{"formula": "Ti3N", "sg": "P-31m", "xc": "DFT-r2SCAN", "density [g/cm³]": 4.70, "energy above competing phases [meV/atom]": 37, "states at Fermi level [per eV per atom]": 0.43}
{"formula": "ZrI", "sg": "P4/nmm", "xc": "rev-vdW-DF2", "formation energy [eV per atom]": -0.3}
{"formula": "simple cubic BaBiO3", "experiment": "BaBiO3 (orthorhombic): density 7.88 g/cm³", "xc": "r²SCAN+rVV10", "density [g/cm³]": 7.93, "energy above competing phases [meV/atom]": 28, "cohesive energy [eV/atom]": 4.71, "states at Fermi level [per eV per atom]": 0.16}
{"formula": "CuNbCl6", "sg": "R3", "xc": "DFT-r2SCAN", "net magnetic moment [μB per atom]": 0.0}
{"formula": "PtBi2", "sg": "Fm-3m", "experiment": "PtBi2 (pyrite, Pa-3): density 13.526 g/cm³ (298 K)", "xc": "r²SCAN+rVV10", "density [g/cm³]": 13.07, "cohesive energy [eV/atom]": 3.94, "states at Fermi level [per eV per atom]": 0.36}
{"formula": "RhIrO4", "sg": "Cmmm", "xc": "DFT-r2SCAN", "density [g/cm³]": 9.47, "cohesive energy [eV/atom]": 4.97, "states at Fermi level [per eV per atom]": 0.43}
{"formula": "Sr2Au2GeSi", "sg": "P-6m2", "xc": "DFT-PBEsol", "phonon-limited resistivity at 300 K along the best direction [μΩ cm]": 22.87, "ratio of the highest to the lowest resistivity by direction": 3.51, "phonon-limited resistivity at 77 K by Ziman's formula [μΩ cm]": 5.96, "rise of the phonon-limited resistivity with temperature at 300 K [% per K]": 0.35, "Drude lifetime of the electrons at 300 K [fs]": 7.2, "plasma energy in PBEsol [eV]": 4.74}
{"formula": "RbLiSe", "sg": "P4/nmm", "xc": "r²SCAN+rVV10", "net magnetic moment [μB per atom]": 0.0}
{"formula": "Li2ZrTl", "sg": "Fm-3m", "xc": "DFT-r2SCAN", "largest atomic moment [μB]": 0.61, "magnetisation [T]": 0.00, "size of the spin polarisation at Fermi level [%]": 0.0, "lead of parallel spins over the best other order [meV per magnetic atom]": -38.1}
{"formula": "Li5ZrTaO7", "sg": "C2/m", "xc": "DFT-HSE06", "theoretical band gap [eV]": 5.3}
{"formula": "SrLaON", "sg": "P4/mmm", "xc": "a calculation of effective masses (r²SCAN on HSE06's structure, without spin-orbit coupling)", "mean hole mass [mₑ]": 0.65, "density-of-states mass of the electrons [mₑ]": 0.50, "electron mass in the lightest direction [mₑ]": 0.29, "electron mass in the heaviest direction [mₑ]": 1.62, "electrons' distance to the next band at their edge [eV]": 2.46, "density-of-states mass of the holes [mₑ]": 1.43}
{"formula": "SrSn2Cl6", "sg": "P3", "case": "wavelength: 1550", "xc": "at 1550 nm, r²SCAN carried to HSE06's gap by Miller's rule", "largest phase-matched effective d at 1550 nm [pm/V]": 2.98, "phase-matched d²/n³ at 1550 nm [pm²/V²]": 1.00, "powder's d at 1550 nm [pm/V]": 4.16, "d for like polarisations at 1550 nm in the best direction [pm/V]": 5.97}